DFT results

Calculations on Mg2HgZnS4 (space group I-42m) with r²SCAN yield a crystal density of 4.08 g/cc, an energy relative to competing phases of 28 meV/atom and a cohesive energy Ec of 3.25 eV per atom. Calculations on CsNaSr6Nb16O32 (space group No. 6) with r²SCANh yield a crystal density of 5.76 g/cc and an energy relative to competing phases of 27 meV/atom. Calculations on BaZnAl4Si2 (space group No. 123) with r²SCAN yield a crystal density of 3.64 g/cc, a cohesive energy Ec of 3.61 eV per atom and a total DOS at the Fermi energy of 0.211 per eV per atom. Calculations on Y4Al2C5 (space group No. 10) with r²SCAN yield a crystal density of 4.61 g/cc, an energy relative to competing phases of 38 meV/atom, a cohesive energy Ec of 6.08 eV per atom and a total DOS at the Fermi energy of 0.15 per eV per atom.